Calculated properties

When the (001) monoclinic LaTiO3 surface [#12] (5.8 Å thick) is calculated with GGA-PBEsol, the electron affinity χ is 2.53 eV.